DFT results

[r2SCAN+rVV10] MoO2F2 [Cmcm] (remark: without LO-TO splitting): maximum zone-center phonon frequency (no LO-TO splitting) = 904 cm⁻¹
[r2SCAN] Ba2SiN2 [Cmce], at 300 K: median free path of the heat carriers = 15 nm, κ-weighted median phonon speed = 2.0 km/s, median heat-carrier lifetime = 6.7 ps
[r2SCAN + spin-orbit coupling] CaAl2Sb2O7 [R32], n-type conduction: S at carrier concentration 1e+18 cm⁻³ and T = 600 K = -671 μV K⁻¹, S at carrier concentration 1e+19 cm⁻³ and T = 600 K = -472 μV K⁻¹, S at carrier concentration 1e+20 cm⁻³ and T = 600 K = -274 μV K⁻¹, S at carrier concentration 1e+21 cm⁻³ and T = 600 K = -87 μV K⁻¹
[r2SCAN + spin-orbit coupling] Li2Sr6Cr2ON8 [P-1], free holes: peak thermoelectric power factor per relaxation time at room temperature = 14 ×10¹⁰ W/(m K² s), peak thermoelectric power factor per relaxation time at 600 K = 19 ×10¹⁰ W/(m K² s), peak thermoelectric power factor per relaxation time at 900 K = 21 ×10¹⁰ W/(m K² s)
[r2SCAN] Ru2O2F3 [C2/c]: E_hull = 0.0 meV atom⁻¹, cohesive energy E_c = 4.61 eV/atom, density = 6.22 g cm⁻³
[HSE06 + spin-orbit coupling] Bi2OSe2 [Cmc21], holes: S at carrier concentration 1e+18 cm⁻³ and T = 600 K = 578 μV K⁻¹, S at carrier concentration 1e+19 cm⁻³ and T = 600 K = 382 μV K⁻¹, S at carrier concentration 1e+20 cm⁻³ and T = 600 K = 201 μV K⁻¹, S at carrier concentration 1e+21 cm⁻³ and T = 600 K = 89 μV K⁻¹
[r2SCAN + spin-orbit coupling] BaLa2ZnS5 [I4/mcm], holes: (S²σ/τ)_max at room temperature subject to abs(S) ≥ 100 μV/K = 9.5 ×10¹⁰ W/(m K² s)
[r2SCAN+U] MnNbF6 [P-1]: calculated minimum vertical gap between the valence and conduction bands = 0.86 eV
[r2SCAN] Dy2O3 [P-3m1], at 300 K: ω at 50% κ_ph accumulation = 70 cm⁻¹, ω at 90% κ_ph accumulation = 311 cm⁻¹
[r2SCAN] CuHg2AlS4 [I-4]: high-frequency dielectric constant ε_∞ = 8.45, ionic dielectric constant = 7.91, refr. index = 2.91, birefringence = 0.125, electronic zero-frequency reflectivity R(0) = 0.238, α_el = 29.7 Å³ per formula unit
[r2SCAN+rVV10] Ag2Al2Te3Se [C2], at 300 K: κ_L along a = 1.1 W/mK, κ_L along b = 1.1 W/mK, lattice thermal conductivity along the c axis = 1.2 W/mK
[r2SCAN] Ca4LuO(BO3)3 [Cm]: E_hull = 7 meV atom⁻¹, cohesive energy E_c = 6.54 eV/atom, density = 3.99 g cm⁻³